Calculated properties

Task: estimate the r2SCAN result for tetragonal SrAgF4 in I4/mcm.
Answer: mean on site force constant (Ag) 225 N/m, mean on site force constant (Sr) 132 N/m and mean on site force constant (F) 87 N/m

Q: What does r2SCAN give for tetragonal TaON in I41md?
A: The mean on site force constant (Ta) is 446 N/m, the mean on site force constant (O) is 226 N/m and the mean on site force constant (N) is 309 N/m.